Computed values

formula; symmetry; system; method; remark; result
W; -; diffusion of tungsten-site palladium via tungsten vacancies, path: the lowest for long-range travel; r²SCAN; -; migration barrier 1.90 eV
aminated m-HfO₂(001) (3.8 μ-NH₂ nm⁻², 3.8 μ-OH nm⁻²); -; O atom (bonded to O, and to N of the surface) of intact adsorbed O3, adsorbed at a surface density of 0.95 × 10¹⁴ per cm²; r2SCAN on r2SCAN+rVV10 geometries; "the surface is metastable, as it has a lower form; at best metastable, as a reacted form is lower; a bond of the surface opens; less sure, as electrons probably drifted into a level that the hole pulls down"; "Bader charge on O in the core-hole state, including the charge of the hole -0.11 e; change in adsorbate Bader electron population from the ground state to the core-hole state (overestimates electron transfer) 0.52"
gas-phase protolysis MoCp2Cl2 + N2H4 → Mo(NH2NH)CpCl2 + CpH; -; -; transition-state theory with Eckart tunneling on r2SCAN-D4//ωB97X-D3(BJ); "the same calculation in ωB97M-V missed its lab check on rates; needs a change of spin, so may be far slower; a far lower saddle may exist"; "common logarithm of the limiting high-pressure second-order rate constant in cm³/(molecule·s) at 100 °C via the triplet pathway -22.7; common logarithm of the limiting high-pressure second-order rate constant in cm³/(molecule·s) at 200 °C via the triplet pathway -21.0; common logarithm of the limiting high-pressure second-order rate constant in cm³/(molecule·s) at 300 °C via the triplet pathway -19.8; common logarithm of the limiting high-pressure second-order rate constant in cm³/(molecule·s) at 400 °C via the triplet pathway -19.0"
formation of Hf(N(CH₃)₂)2* and (Cp)* from Hf(N(CH₃)₂)2(Cp)* on HfN(100) terminated by both Hf and N atoms; -; -; harmonic transition-state theory on r2SCAN+rVV10//rev-vdW-DF2; "the same calculation in rev-vdW-DF2 missed its lab check on barriers; the barrier may be too low, as DFT didn't follow the whole path; a much lower path may exist; DFT didn't follow the whole path"; "200 °C forward rate constant, log10(k/s⁻¹) 1.5; 300 °C forward rate constant, log10(k/s⁻¹) 3.6; 400 °C forward rate constant, log10(k/s⁻¹) 5.0; log10 of the site-normalized backward rate constant in s⁻¹ at unit coverages, 300 °C 1.9"
an N vacancy near the interface of Al2SiO5 on GaN(0001); -; 0.8 Å into the GaN from interface 2, the N face, (000-1), of GaN against Al2SiO5, at a site bonded to 3 Ga + 1 Si; r²SCAN; "one site in one model; includes a wider rearrangement of the stack; the same calculation in HSE06 missed its lab check"; "U_eff = E(q+1) + E(q−1) − 2E(q) at q = +2 -0.02 eV; U_eff = E(q+1) + E(q−1) − 2E(q) at q = +1 2.64 eV; U_eff = E(q+1) + E(q−1) − 2E(q) at q = 0 -0.07 eV; U_eff = E(q+1) + E(q−1) − 2E(q) at q = -1 0.76 eV"
the reaction Al(C2H5)Br2* → AlBr2* + C2H5* on Al-terminated D023-ZrAl3(110); -; -; harmonic transition-state theory on rev-vdW-DF2; "this method missed its lab check on barriers; the saddle is mainly another motion than the bond's breaking"; "200 °C forward rate constant, log10(k/s⁻¹) 9.0; 300 °C forward rate constant, log10(k/s⁻¹) 9.6; 400 °C forward rate constant, log10(k/s⁻¹) 10.0; log10 of the site-normalized backward rate constant in s⁻¹ at unit coverages, 300 °C 11.0; log10 of the reactive sticking probability at 300 °C 0.0"
amorphous indium gallium oxide with an atomic In:Ga ratio of 3:1; -; "O atom (neighbours In at 2.12 Å (which has 5 O), In at 2.21 Å (5 O), In at 2.21 Å (6 O), In at 2.23 Å (6 O); 2.67 Å from the defect) at an O vacancy (charge 0; the missing O was bonded to 4 In; nearest metals In at 1.8 Å, In at 2.0 Å, In at 2.4 Å, In at 2.6 Å and In at 3.3 Å)"; r2SCAN with half a core hole; "such values missed their lab check; a learned potential made the glass; it may ionize in a larger cell"; "defect-induced shift of the same atom's O K-edge onset -0.46 eV; shift in the center of gravity of the O K-edge absorption relative to the same atom without the defect -0.13 eV"
monoclinic ZrO₂; P2₁/c, monoclinic; silicon-for-zirconium substitution paired with a vacancy on the oxygen sublattice, charge -1, at a 3-fold site of O, C1 symmetry, atom: the defect's Si, with 2 O and 1 Zr as neighbours; PBEsol at r2SCAN's lattice; -; ωE (stiffest axis, all other atoms clamped) 458 cm-1
substitutional chlorine impurity (Cl_O) in an amorphous oxide of In and Zn in the atomic ratio 1:3; -; O site originally coordinated by three Zn at 1.97, 1.99 and 2.06 Å and one In at 2.22 Å; DD-PBE0; "a learned potential made the glass; not checked against measurements; one site in one model"; Fermi level, counted upwards from the conduction band minimum, at which the ion takes two electrons and parts into a neutral O vacancy and a distant ion (charge +1) 0.66 eV
gaseous SiFBrI2; -; name: bromofluorodiiodosilane; binary-encounter-Bethe (BEB) theory on Hartree-Fock orbitals with an ωB97M-V threshold; this method missed its lab check; σ_max (total electron-impact ionization) 16.6 Å²
GaAs; F-43m, cubic; substitutional Cd on the Ga site at the As-core 30° Shockley partial, Burgers vector 1/6⟨112⟩, line along ⟨110⟩, glide plane (111), core structure: glide set, with its core atoms paired along the line, one defect per 16.0 Å of line; r²SCAN; -; "shortest bond length of Cd at the dislocation core in the -1 charge state 2.60 Å; net atomic charge of Cd at the dislocation core from Löwdin population analysis, charge state -1 1.27 e; distance of the lowest-energy site from the dislocation core centre, charge state -1 2.3 Å; ΔV/V (Voronoi) of its most favorable site in the clean core (q = -1) 8.0 %"
bixbyite Y₂O₃; -; hafnium-for-yttrium substitution paired with a hafnium-for-yttrium substitution, charge -1, spin 1/2, on the Y site with 6 O at a mean 2.28 Å and the Y site with 6 O at a mean 2.28 Å, about C1 symmetry, nucleus: Hf with 5 O at 2.07 to 2.26 Å, part of the defect, 3.88 Å from the atom with the most spin; PBEsol on HSE06 geometries; "hardly checked against measurements for such a metal; the isotropic part lacks core polarization"; "isotropic component of the ¹⁷⁷Hf hyperfine tensor 0.58 MHz; ¹⁷⁷Hf dipolar HFC A_dip (A∥ = A_iso + 2A_dip) 0.57 MHz"
gaseous Re(OH)2; -; name: dihydroxorhenium; binary-encounter-Bethe (BEB) theory on G0W0 levels//ωB97X-D3(BJ); "not checked against measurements; a ground state's spin is unsure"; "Maxwellian electron-impact ionization rate coefficient at Te = 2 eV 7e-16 m³/s; Maxwellian electron-impact ionization rate coefficient at Te = 3 eV 4e-15 m³/s; Maxwellian electron-impact ionization rate coefficient at Te = 5 eV 2e-14 m³/s; Maxwellian electron-impact ionization rate coefficient at Te = 10 eV 8.5e-14 m³/s"
one F atom replacing one O atom in a-Ga₂O₃; -; -; HSE06 (relaxed in HSE06); "a learned potential made the glass; not checked against measurements; a lower hop is often missed; one hop doesn't show how mobile it is"; site-to-site standard deviation of the lowest single-hop migration barrier of F in charge state +1 0.65 eV
the reaction Ru(MeCp)2* → Ru(MeCp)* + (MeCp)* on Ru(0001) precovered with 7.5 O per nm²; -; 1.59 nm² cell; harmonic transition-state theory on RPBE//rev-vdW-DF2; "DFT didn't follow the whole path; may be too fast, as any rise to the separated fragments isn't counted"; log10 of the unblocked reaction probability per gas-surface encounter at 300 °C (no blocking by the layer) -27.0
In-Ga-Zn oxide (amorphous, 1:2:1 metal atomic ratio); -; "O atom (neighbours Ga at 1.85 Å (which has 4 O), Ga at 1.86 Å (5 O), Zn at 2.08 Å (4 O); 3.37 Å from the defect) at an O vacancy with one H 3.9 Å away (charge -1; as H on metal; the missing O was bonded to 1 In and 2 Ga; the metals nearest to the vacant site are In at 1.4 Å, Ga at 1.7 Å, Zn at 2.2 Å, Ga at 2.8 Å and Zn at 3.6 Å)"; r2SCAN ΔSCF; "not checked against measurements; a learned potential made the glass; metals trap two of the electrons, and in HSE06 such forms are almost never as stable as charge +1; without the cell's charged background, about 0.2 eV higher per unit of positive charge"; XPS chemical shift ΔEb of the O 1s level relative to its mean in the defect-free film -0.09 eV